DFT results

AuInSn, (110) film, about 9 Å thick by PW91 => calculated band gap 0.00 eV
CdTe2Zn (Pmc21) by PBE0@PBE => calculated band gap 2.48 eV
AlAs6Ga5In2N2 (Cm) by PBE => calculated band gap 0.00 eV
(110) β-AlNi surface, 16.4 Å film by LDA => calculated band gap 0.00 eV; vs measured: bulk AlNi (CsCl structure, Pm-3m): band gap = 0 eV (metallic, no gap)
(010) CoF4Li surface (P21/c), 9.6 Å film by HSE06 (remark: not the ground state) => calculated band gap 3.66 eV
CaSi2Zr, (010)-oriented film, about 8 Å thick (on the ordered crystal's own axes), with La for the outermost Ca by r²SCAN+SOC => calculated band gap 0.00 eV
BiSbSe2I2 (P21/m) by HSEsol => calculated band gap 1.78 eV
Hg3Li (P63/mmc) by r2SCAN => calculated band gap 0.00 eV; vs measured: band gap = 0 eV (DO_19, a metal, no gap)
(0001) Ag3Au surface (P63/mmc), 4.7 Å film by revPBE => calculated band gap 0.00 eV
In4Br3Cl, sheet by HSE06@PBE => calculated band gap 2.78 eV
WMoS3Se (Cm) by r²SCAN+D3(BJ) => calculated band gap 1.07 eV
(100) orthorhombic zinc germanium nitride surface, 5.5 Å film by HSE06@PBE => calculated band gap 2.62 eV; vs measured: bulk ZnGeN2 (orthorhombic, Pna21): band gap = 3.3 eV (direct)